Calculated properties

## amorphous HfO2 with 6.7×10¹⁴ OH/cm², reaction O-[C3H7Cl2Si]* + HfCl4 → O-HfCl3* + [C3H7Cl2Si]Cl* at a full inhibitor layer of trichloro(propyl)silane (bound by Si(nPr)Cl3 + H* → SiC3H7Cl2* + HCl; 2.5 per nm²), less one molecule per cell,, A = 1.19 nm², P = 10 Pa
transition-state theory on HSE06-D3(BJ)//r2SCAN+rVV10 results
remark: not checked against measurements; an unconfirmed saddle; one patch of a glass that a learned potential made; with estimated vibrations
log10 of the rate constant of the reaction from the adsorbed state in s⁻¹ (250 °C): -2.3

## amorphous WO3 with an OH density of 4.1 nm⁻², as a model of native W oxide, MoCl5 adsorbed on a full inhibitor layer of acetic acid (bound by AcOH + OH* → C2H3O2* + H2O; 3.4 per nm²), A = 1.46 nm², P = 10 Pa
transition-state theory on HSE06-D3(BJ)//r2SCAN+rVV10 results
remark: not checked against measurements; one patch of a glass that a learned potential made; with estimated vibrations
log10 of the equilibrium fractional coverage by the intact molecule, ignoring reactions (400 °C): -5.2